MoNiPt2 [I4/mmm] by r2SCAN meta-GGA -> magnetic moment at the Mo site 0.31 μB, magnetic moment at the Ni site -0.07 μB
MnP₄O₁₁ [P2₁/c] by r²SCAN+U -> magnetic moment at the Mn site 4.28 μB
C₂H₇GdO₈S [P1̄] by r²SCAN+rVV10 -> magnetic moment at the Gd site 6.89 μB
Mn2TiS4 [Imma] by r2SCAN meta-GGA -> magnetic moment at the Ti site 0.10 μB
HfMnRh2 [P4/mmm] by r2SCAN meta-GGA -> magnetic moment at the Hf site -0.08 μB, magnetic moment at the Mn site 4.07 μB, magnetic moment at the Rh site 0.40 μB
Fe₃Co [P4/nmm] by r2SCAN meta-GGA -> magnetic moment at the Co site 2.01 μB
CeAmV2O8 [I-4m2] by r²SCAN+U -> magnetic moment at the Ce site 0.85 μB, magnetic moment at the Am site 5.52 μB
Fr₂MnI₅ [I4mm] by r²SCAN+U+rVV10 -> magnetic moment at the Mn site 4.27 μB